Computed values

Compound & Symmetry & Case & Theory & Remark & Result \\
\hline
Al$_{3}$Ga$_{8}$ & #12 & neutral Al vacancy defect (next to 1 Al and 11 Ga), Ga-rich limit, 44-atom supercell & PBEsol & doubtful & defect formation energy 0.13 eV \\
Al4P3As & P3m1 & Si substituting for As, 1 in 4 & r2SCAN+rVV10 & doubtful: the moment doesn't fit the electron count, so bands are partly filled on this k-mesh & total spin magnetic moment of the cell 0.556 μ_B; largest atomic spin magnetic moment 0.098 μ_B \\